Computed values

[DD-PBE0 on HSE06 geometries] α-Al2O3 [R-3c], Ag on Al's site, charge +1, spin 1/2, about C1 symmetry, nucleus: Ag with 6 O at 1.96 to 2.12 Å, part of the defect and with the most spin (remark: transition-metal guests' couplings missed their lab check; the orbital term is left out, and may be large): b(¹⁰⁷Ag) (A∥ = a + 2b) = -25.6 MHz
[r²SCAN on HSE06 geometries] zinc-blende SiGe [F-43m], Ag on Si's site, an ordered alloy, charge +1, spin 1, about Cs symmetry, nucleus: Ag with 4 Ge at 2.52 to 2.58 Å, part of the defect, 2.52 Å from the atom with the most spin (remark: transition-metal guests' couplings missed their lab check; the orbital term is left out, and may be large): b(¹⁰⁷Ag) (A∥ = a + 2b) = 6.67 MHz